According to r²SCAN+rVV10, the CsLa4InTe4(1 1 3) surface [P2/m, #10] has a γ_surf of 0.54 J/m2.
According to r²SCAN+rVV10, the CoZr16Br31(10-14) surface [R3m, #160] has a γ_surf of 0.36 J/m2.
At the DFT (r2SCAN) level, the MgMo5Zn4Ga10(3 1 2) surface [I4/m, #87] shows a γ_surf of 1.64 J/m2.
According to r²SCAN+rVV10, the LuAg3Sb2S6(10-14) surface [R3, #146] has a γ_surf of 0.49 J/m2.
According to DFT (r2SCAN), the CoV3N4(20-21) surface [P63/mmc, #194] has a γ_surf of 2.81 J/m2.
According to r²SCAN+rVV10, the ScZr2Te2(0 0 1) surface [I4/mmm, #139] has a γ_surf of 0.23 J/m2.
At the DFT (r2SCAN) level, the (001) surface of Zn20Al19Sb3As20S18 [Cm] shows a γ_surf of 0.75 J/m2.
At the r²SCAN+rVV10 level, the Ni2SnI6(11-20) surface [R3m, #160] shows a γ_surf of 0.26 J/m2.
According to DFT (r2SCAN), the InGaTeO6(11-20) surface [P321, #150] has a γ_surf of 1.48 J/m2.
According to DFT (r2SCAN), the KSc(CO3)2(10-14) surface [R-3c, #167] has a γ_surf of 0.48 J/m2.
According to DFT (r2SCAN), the LuZr2NiPt2Sn2Bi(0 0 1) surface [C2221, #20] (spin-unpolarized) has a γ_surf of 1.63 J/m2.
At the DFT (r2SCAN) level, the CaLaLuO2F4(01-12) surface [P3m1, #156] shows a γ_surf of 0.68 J/m2.